beta-Si3N4, Ir in an interstitial position, charge +1, spin 1, about S6 symmetry, nucleus: N with 3 Si at 1.76 Å and 1 Ir at 2.46 Å, 2.46 Å from the atom with the most spin, mean of 6 alike; HSE; net p spin on the atom (in its PAW sphere): 0.043 electrons
gaseous Cu(nacnac)(OH2), name: aqua(N,N'-dimethyl-2,4-pentanediiminato)copper; binary-encounter-Bethe (BEB) theory on G0W0 levels//ωB97X-D3(BJ) (remark: not checked against measurements); electron-impact ionization rate coefficient (Maxwellian electrons, kT = 2 eV): 2.2e-15 m³/s; electron-impact ionization rate coefficient (Maxwellian electrons, kT = 3 eV): 1.1e-14 m³/s; electron-impact ionization rate coefficient (Maxwellian electrons, kT = 5 eV): 5.4e-14 m³/s; electron-impact ionization rate coefficient (Maxwellian electrons, kT = 10 eV): 2.4e-13 m³/s
amorphous indium gallium zinc oxide with an atomic ratio of In:Ga:Zn = 4:1:1, O atom (bonded to 4 In; to 3 In without the defect; 2.55 Å from the defect) at interstitial H (charge -1; as a hydroxyl; nearest metals Zn at 2.3 Å, In at 2.6 Å, In at 2.6 Å, Zn at 2.9 Å and In at 3.0 Å); r²SCAN (remark: such values missed their lab check; a learned potential made the glass; it may ionize in a larger cell; metals trap two of the electrons, and in HSE06 such forms are almost never as stable as charge +1); quadrupole coupling C_Q of ¹⁷O: 2.90 MHz; field-gradient asymmetry η: 0.46
breakdown of Rh(CH2CHCH2)3* into Rh(CH2CHCH2)2* and CH2CHCH2* on an Rh(211) surface carrying a preadsorbed O layer of 7.9 atoms per nm², 1.78 nm² of surface per periodic cell; harmonic transition-state theory on RPBE//rev-vdW-DF2 (remark: may be too fast, as any rise to the separated fragments isn't counted); log10 of the reaction probability per collision from the gas (300 °C, if the layer doesn't block it): -15.9
hexagonal La2O3 (P-3m1), Zn-for-La substitution, charge -2, spin 1/2, about Cs symmetry, nucleus: La with 7 O at 2.38 to 2.82 Å, 3.73 Å from the atom with the most spin, mean of 3 alike; HSE (remark: this charge is never the stable one; the isotropic part lacks core polarization); principal ¹³⁹La hyperfine value (smallest in size): 28.9 MHz; principal ¹³⁹La hyperfine value (middle in size): 29.2 MHz; principal ¹³⁹La hyperfine value (largest in size): 44.0 MHz
gaseous BF3(PMe3), name: trifluoro(trimethylphosphine)boron; G0W0@ωB97X-D3(BJ)//ωB97X-D3(BJ) (remark: not checked against measurements); binding energy of occupied level 14 (counted from the highest, with levels of like energy grouped): 23.6 eV; binding energy of occupied level 15 (counted from the highest, with levels of like energy grouped): 25.6 eV; binding energy of occupied level 16 (counted from the highest, with levels of like energy grouped): 35.6 eV; binding energy of occupied level 17 (counted from the highest, with levels of like energy grouped): 36.7 eV
monoclinic ZrO2 (P21/c), Te on O's site, charge -1, spin 1/2, on the O site with 3 Zr at a mean 2.09 Å, about C1 symmetry, nucleus: Zr with 6 O at 2.11 to 2.26 Å and 1 Te at 2.60 Å, with the most spin; PBEsol on HSE06 geometries (remark: not checked against measurements); quadrupole coupling eQVzz/h of ⁹¹Zr: -40.1 MHz
CH3CH(CH3)CH3 adspecies on the Al termination of NiAl(100); rev-vdW-DF2 (remark: this method missed its lab check); adsorption energy (negative if bound): -0.38 eV; formation energy (against CH4(g) and H2(g)): 1.52 eV